Calculated properties

When Y3Al2S6 (C2/m) is calculated with HSE06, the density of states within about 0.4 eV of the Fermi level is 0.411 states/eV per atom.
When an As atom occupying a Se lattice site in CuGePSe (#160) (substituted fraction x = 1/13) is calculated with HISS, the density of states within about 0.4 eV of the Fermi level is 0.103 states/eV per atom.
We ran PBEsol on a Cd atom occupying an Au lattice site (10-fold site) in SnCu2Au2 (#107) (substituted fraction x = 1/10) and found that its density of states within about 0.4 eV of the Fermi level is 0.294 states/eV per atom.
When SnSc4Se3 (#65) is calculated with r2SCAN+SOC, the density of states within about 0.4 eV of the Fermi level is 0.455 states/eV per atom.
We ran rev-vdW-DF2 on a Fe atom occupying a Ti lattice site in 1T-titanium diselenide (substituted fraction x = 1/9) and found that its density of states within about 0.4 eV of the Fermi level is 0.428 states/eV per atom, its spin polarisation near the Fermi level is -20.32 %, its net spin moment of the cell is 1.258 μB and its largest spin moment on one atom is 1.371 μB.
When Sb substituting for Ge in GeSi6C (Amm2) (1 in 4) is calculated with r2SCAN+SOC, the density of states within about 0.4 eV of the Fermi level is 0.112 states/eV per atom.
When a neutral Mo vacancy (site 1 of 2) in ordered W0.2Mo0.8N (#187) (calculated in a cell of 40 atoms) is calculated with PBEsol, the density of states within about 0.4 eV of the Fermi level is 0.499 states/eV per atom.
We ran LDA on ZrMnLi2Se4 (#10) (remark: not the ground state) and found that its density of states within about 0.4 eV of the Fermi level is 0.216 states/eV per atom, its spin polarisation near the Fermi level is 36.77 % and its largest spin moment on one atom is 4.408 μB.
We ran r2SCAN on a neutral Au self-interstitial in BiIn7Au4 (#215) (calculated in a cell of 24 atoms) and found that its density of states within about 0.4 eV of the Fermi level is 0.334 states/eV per atom.
We ran HSE06 on TaHf5C6 (#12) and found that its density of states within about 0.4 eV of the Fermi level is 0.127 states/eV per atom.
When an Au atom occupying a Pd lattice site (site 2 of 3) in Pd3Ca4Sb8 (#115) (substituted fraction x = 1/6) is calculated with PBEsol, the density of states within about 0.4 eV of the Fermi level is 0.569 states/eV per atom.
When an In atom occupying a Hf lattice site in ordered Hf0.5Ti0.5Te2 (#10) (substituted fraction x = 1/4) is calculated with HSEsol, the density of states within about 0.4 eV of the Fermi level is 0.206 states/eV per atom.